Computed values

PET-OMat-S (machine-learned potential) predicts that EuAu in Cmcm has a lowest optical phonon at the zone centre (negative if imaginary) of 57.22 cm⁻¹.
SOGGA11-X predicts that InAl4AsPSb3 in Cm has a calculated band gap of 3.04 eV.
PET-OMAD-S (machine-learned potential) predicts that ZnAuAlTe4 in I-4 has a formation energy of -0.15 eV/atom.
HSE06 predicts that Ca3YNP2 in Immm (on the lattice of Ca3LaNP2) has a calculated smallest direct gap of 1.773 eV.
HSE06+D3(BJ) gives C14H10N4S4 in P-1 (at 1 GPa) a density of states within about 0.4 eV of the Fermi level of 0.106 states/eV per atom.
r2SCAN gives cesium tetrafluoromanganate(II) in I4/mmm a lattice constant a of 4.336 Å, a lattice constant c of 14.66 Å, a density of 4.782 g/cm³ and a mean distance to the nearest neighbour of 2.391 Å. In the lab, Cs2MnF4 (I4/mmm) shows a = 4.31, c = 14.63 Å (tetragonal, high-temperature form, X-ray powder diffraction).
r2SCAN0 gives Li3SbSSe3 in R3m a calculated smallest direct gap of 4.042 eV.
r2SCAN+SOC predicts that La2AlSi2 in Immm has a calculated band gap of 0.00 eV.
r2SCAN predicts that MoMn2Al5 in I4/mmm has a volume of 14.1 Å³/atom.
LAK predicts that MnP-type WP in Pnma has a density of states within about 0.2 eV of the Fermi level of 0.344 states/eV per atom.
PBEsol gives Al2 Co3 Ti1 in P4/mmm (remark: without LO-TO splitting) a highest zone-center phonon of 398 cm-1.
TASK predicts that MgZn4S4Te in I-4m2 (on the lattice of MgCd4S4Te) has a hole mass (harmonic mean over directions) of 0.610 m_e.
PBEsol gives Br1 Mg1 O6 Tl1 in P-31c a density of states within about 0.4 eV of the Fermi level of 0.371 states/eV per atom and an energy relative to the P312 order of -17.72 meV/atom.
r2SCAN predicts that Co2Ni3Si10 in Immm (+1.2% biaxial strain in the (001) plane) has a density of states within about 0.4 eV of the Fermi level of 0.156 states/eV per atom, an energy relative to the unstrained cell of 3.939 meV/atom and a mean in-plane stress, positive in tension of 4.071 GPa.
AM05 predicts that SrMg2Ti2O7 in P1 (Cm order with 67% unlike pairs) (remark: doubtful: it includes the strain energy of another functional's geometry) has an energy relative to the Imm2 order of 116.1 meV/atom.
PET-OMat-S (machine-learned potential) predicts that C5 Mo1 Nb3 V1 in Cm has a shear modulus (Hill average) of 150.4 GPa, a Young's modulus (Hill average) of 383.4 GPa, a Poisson's ratio (Hill average) of 0.275, a longitudinal speed of sound in a polycrystal of 8.055 km/s, a transverse speed of sound in a polycrystal of 4.489 km/s and an elastic Debye temperature of 673.1 K.